Simulation summary

Formula  System  Functional  Remark  Result
Li adatom on L12 Al₃Li(110) (Al/Li-terminated)  top atoms shifted to the lowest form found in the cut's own cell  RPBE  not checked against measurements; this form of the face wouldn't be stable in equilibrium  effective formation energy, measured from the perfectly stoichiometric bulk crystal at 300 °C -0.04 eV
isolated HF molecule on unsupported graphene with a V_6 pore (one hexagon removed) lined by 6 O atoms in place of C  at the transition state for passing through  r2SCAN+rVV10  within the noise  real wavenumber along the path with the sheet held still 55 cm-1
gaseous ZnCl2(NCMe)  name: (acetonitrile)dichlorozinc  binary-encounter-Bethe (BEB) theory on Hartree-Fock orbitals with an ωB97M-V threshold  not checked against measurements  total electron-impact ionization cross section at 12 eV 0.545 Å²; total electron-impact ionization cross section at 15 eV 2.40 Å²; total electron-impact ionization cross section at 20 eV 5.54 Å²; total electron-impact ionization cross section at 30 eV 10.1 Å²; total electron-impact ionization cross section at 50 eV 14.0 Å²; total electron-impact ionization cross section at 70 eV 14.9 Å²
cyclo[CH(SiH3)CHCHCHCH] adsorbed on Ru/Si-terminated CsCl-type RuSi(110)  -  rev-vdW-DF2  this method missed its lab check  adsorption energy ΔE_ads (exothermic negative) -2.48 eV; ΔE_f (vs. SiH₄(g), CH₄(g), H₂(g)) 3.52 eV
single gas-phase pair of neutral Si and Sb atoms  lowest electronic state found, classical scattering by the repulsive part of the potential, by centre-of-mass energy  scalar-relativistic r2SCAN  not checked against measurements; the basis may hold a barely bound electron too tightly  momentum-transfer cross section at 3000 eV 0.591 Å²
the gas-phase dissociative electron attachment e⁻ + Si(iPr)Cl2 → SiCl2 + iPr⁻  -  B2GP-PLYP-D3(BJ)//ωB97X-D3(BJ)  not checked against measurements  thermodynamic threshold energy at 0 K 2.13 eV
gas-phase electron-impact dissociative ionization AlOF + e⁻ → O⁺ + AlF + 2e⁻  -  PBE0-D3(BJ)//ωB97X-D3(BJ)  not checked against measurements  thermodynamic threshold energy at 0 K 17.78 eV
regular Si-Si bond with added 2 H near the interface of SiO2 on Si(001)  0.2 Å into the amorphous SiO2 from interface 2  DFT-HSE06  one site in one model; one charge is only metastable; the passivant doesn't stay bonded at the defect; the defect moves or rebonds away from this site; this method missed its lab check  thermodynamic charge-state transition energy (+1/0) from the top of the silicon valence band -1.10 eV
AlCl₃ + CO dissociation channel of the isolated AlCl₃(CO) molecule  -  CCSD(T)//ωB97X-D3(BJ)  not checked against measurements  dissociation energy at 0 K 0.47 eV
the gas-phase dissociative ionization e⁻ + SiMeF2 → SiMeF⁺ + F + 2 e⁻  -  ωB97M-V//ωB97X-D3(BJ)  not checked against measurements  thermodynamic threshold energy at 0 K 13.81 eV
germanium adatom on a free-standing trigonal-prismatic (2H) WS₂ monolayer  -  DFT-HSE06  such sites, shapes and spins missed their lab check  total spin magnetisation (q = +2) 0.0 Bohr magnetons; nearest-neighbour Ge–S distance in charge state +2 2.44 angstrom; Δz of Ge above the outermost atomic plane (q = +2) 1.52 angstrom; Bader (QTAIM) charge of the Ge atom, q = +2 1.07 e; total spin magnetisation (q = +1) 1 Bohr magnetons; nearest-neighbour Ge–S distance in charge state +1 2.48 angstrom
Se interstitial impurity inside a free-standing trigonal-prismatic (2H) MoSe₂ monolayer  -  r2SCAN+rVV10  the same atoms are lower as another defect; such values missed their lab check  transition level ε(2+/+) measured from the VBM -0.28 eV; transition level ε(2+/+) measured down from the CBM 1.85 eV; vacuum-referenced (+2/+1) charge transition level -5.86 eV; transition level ε(+/0) measured from the VBM 0.54 eV; transition level ε(+/0) measured down from the CBM 1.04 eV; vacuum-referenced (+1/0) charge transition level -5.04 eV